First-principles data

| compound | symmetry | method | formation energy from the elements [eV per atom] |
|---|---|---|---|
| La5In2Te2 | Cmce | r2SCAN+rVV10 | -1.12 |
| Au3Be4 | I4/mmm | r2SCAN | -0.09 |
| orthorhombic GaCaP | Pnma | r2SCAN+rVV10 | -0.95 |
| rhombohedral Ca2TeI2 | R-3m | HSE06+D3 | -1.86 |
| orthorhombic Na2GeO3 | Cmc21 | HSE06 | -1.83 |
| orthorhombic Sc3SeS2 | Immm | r2SCAN | -2.00 |
| rhombohedral DySbTe3 | R3m | HSE06+D3 | -0.86 |
| Ni | - | PBEsol | 0.00 |
| orthorhombic InNbHf2 | Cmcm | r2SCAN | -0.16 |
| hexagonal ZnSrSi | P63/mmc | r2SCAN | -0.52 |
| rhombohedral Ni2CoSc4 | R-3m | r2SCAN | -0.32 |
| Rh3CuZn4 | I4/mmm | r2SCAN | -0.41 |
| cubic Zr4AlSe8 | F-43m | r2SCAN | -1.45 |
| monoclinic Bi3LiS5 | C2/m | r2SCAN+rVV10 | -0.64 |
| Bi2Sn2Te5 | P-3m1 | HSEsol | -0.26 |
| orthorhombic SrKP | Pnma | r2SCAN | -0.92 |
| tetragonal BeZnTe2 | I-42d | r2SCAN+rVV10 | -0.49 |
| monoclinic TiGeSi | C2/c | r2SCAN | -0.43 |
| HgZrS2 | P-3m1 | rev-vdW-DF2 | -1.20 |
| cubic ThO | Fm-3m | r2SCAN | -2.81 |
| stannite-type HgCu2SiTe4 | - | HSE06 | -0.24 |
| Pt3Bi2Se2 | I213 | r2SCAN+rVV10 | -0.33 |
| Fe3Ir5 | Cmmm | r2SCAN | -0.12 |
| tetragonal AlCuGeSe4 | I-4 | r2SCAN+rVV10 | -0.56 |